Simulation summary

| crystal | space group | system | theory | remark | result |
|---|---|---|---|---|---|
| monoclinic diarsenic tritelluride | - | Ba$_\text{As}$ center, 4i Wyckoff site, 3 Te neighbours, mean distance 2.67 Å | r²SCAN+rVV10 with HSE06 band edges | a lower state may be missing; a charge may not be stable; a further charge may be stable; this method missed its lab check | highest stable charge state 1 e; lowest stable net charge -1 e |
| zinc blende boron monophosphide | - | Rh$_\text{B}$ center | r²SCAN with HSE06 band edges | - | highest stable charge state 2 e |
| wurtzite CdS | P63mc | interstitial Pt | r²SCAN+rVV10 with HSE06 band edges | a lower state may be missing; a further charge may be stable | highest stable charge state 2 e; lowest stable net charge 0.00 e |
| α-Si3N4 | P31c | C on Si's site, on the 6c site with 4 N neighbours at a mean 1.74 Å | HSE06 | - | highest stable charge state 1 e; lowest stable net charge -2 e |
| orthorhombic MgZnO$_2$ | Pmc2$_1$ | Fe$_\text{Zn}$ center, atomically ordered alloy | HSE06 | this method missed its lab check | highest stable charge state 1 e; lowest stable net charge 0.00 e |
| zinc blende aluminum monophosphide | F$\bar{4}$3m | Mn$_\text{Al}$ center | r²SCAN with HSE06 band edges | this method missed its lab check | highest stable charge state 1 e; lowest stable net charge -1 e |
| cubic GaAl$_3$P$_4$ | P$\bar{4}$3m | Cl$_\text{i}$ center, atomically ordered alloy | DD-RSH-CAM | a lower state may be missing; this method missed its lab check | highest stable charge state 1 e; lowest stable net charge -1 e |
| Y on Mo's site beside a vacancy of Se in free-standing monolayer 2H-MoSe2 | - | - | dielectric-dependent range-separated hybrid r²SCAN | - | most positive stable charge state 1 e; lower end of the range of stable charges -2 e |
| InAl3P4 | P-43m | Rh on Al's site, an ordered alloy | HSE06 | a charge may not be stable | highest stable charge state 2 e |
| MgZn7Se8 | F-43m | K on Zn's site, an ordered alloy, on the 4b site with 4 Se neighbours at a mean 2.47 Å | DD-RSH-CAM | a lower state may be missing; a further charge may be stable; this method missed its lab check | highest stable charge state 1 e; lowest stable net charge -1 e |
| tetragonal InAlP$_2$ | P$\bar{4}$m2 | Pt$_\text{i}$ center | DD-RSH-CAM | a lower state may be missing; a charge may not be stable; this method missed its lab check | highest stable charge state 2 e |
| triclinic Ge$_4$SeS$_3$ | P$\bar{1}$ | O$_\text{Se}$ center, atomically ordered alloy | r²SCAN+rVV10 with HSE06 band edges | a charge may not be stable; a further charge may be stable | highest stable charge state 0.00 e; lowest stable net charge -2 e |
| Mg3CdTe4 | P-43m | K on Cd's site, an ordered alloy | DD-RSH-CAM | a charge may not be stable; a lower state may be missing; a further charge may be stable; this method missed its lab check | highest stable charge state 2 e |
| rhombohedral Bi2Se3 | R-3m | I on Se's site, on the 6c site with 3 Bi neighbours at a mean 2.85 Å | r²SCAN+rVV10 with HSE06 band edges | a further charge may be stable; this method missed its lab check | highest stable charge state 1 e; lowest stable net charge 0.00 e |
| zinc-blende CdTe | F-43m | Cr on Cd's site | r²SCAN+rVV10 with HSE06 band edges | this method missed its lab check | highest stable charge state 1 e; lowest stable net charge -1 e |
| galena (lead monosulfide) | Fm$\bar{3}$m | Ta$_\text{Pb}$ center | r²SCAN+rVV10 with HSE06 band edges | a further charge may be stable; this method missed its lab check | highest stable charge state 3 e; lowest stable net charge 0.00 e |